Calculated properties

r²SCAN+U predicts that orthorhombic Fe$_{2}$O$_{4}$Pb [Ama2, orthorhombic] has an E$_{f}$ of -1.56 eV/atom.

r2SCAN gives monoclinic F$_{8}$PbRb$_{2}$Th [Pm, monoclinic] an E$_{f}$ of -3.49 eV/atom.

r²SCAN+rVV10 predicts that orthorhombic Cu$_{4}$Mn$_{3}$P$_{3}$ [Cmcm, orthorhombic] has an E$_{f}$ of -0.35 eV/atom.

r²SCAN+rVV10 predicts that rhombohedral Cl$_{6}$RaSn [R$\bar{3}$m, rhombohedral] has an E$_{f}$ of -1.89 eV/atom.

r2SCAN predicts that SrCa2WO6 [P-1] has an E$_{f}$ of -3.02 eV/atom.

Experimentally, CaSn (Cmcm) has a formation enthalpy of -38 kcal/mol, or -0.824 eV/atom (298 K). PBE gives cubic CaSn [Pm$\bar{3}$m, cubic] an E$_{f}$ of -0.58 eV/atom.

r2SCAN predicts that V4C2N [P2/c] has an E$_{f}$ of -0.81 eV/atom.

r2SCAN predicts that hexagonal BLiMgO$_{3}$ [P$\bar{6}$, hexagonal] has an E$_{f}$ of -2.71 eV/atom.

PBE gives hexagonal OsPd$_{2}$Sc$_{6}$ [P$\bar{6}$2m, hexagonal] an E$_{f}$ of -0.54 eV/atom.

r2SCAN predicts that triclinic NaO$_{2}$Ru [P$\bar{1}$, triclinic] (no spin) has an E$_{f}$ of -1.33 eV/atom.

r2SCAN gives monoclinic As$_{6}$CoFe$_{4}$Ni [P2$_{1}$/m, monoclinic] an E$_{f}$ of -0.13 eV/atom.

Measurements on O3Sc2 (Mn2O3 type, Ia-3) find a formation enthalpy of -1908.6 kJ/mol (298 K). PBE gives orthorhombic O$_{3}$Sc$_{2}$ [Pbcn, orthorhombic] an E$_{f}$ of -3.47 eV/atom.

r²SCAN+rVV10 gives trigonal Li$_{2}$NiO$_{2}$ [P$\bar{3}$m1, trigonal] an E$_{f}$ of -1.68 eV/atom.

r2SCAN predicts that Ba2AgNiO4 [Cmmm] has an E$_{f}$ of -1.79 eV/atom.

r2SCAN predicts that BaSrCd(CN)6 [P1] has an E$_{f}$ of -0.17 eV/atom.

PBE predicts that orthorhombic Cs$_{6}$STe$_{2}$ [Immm, orthorhombic] has an E$_{f}$ of -1.02 eV/atom.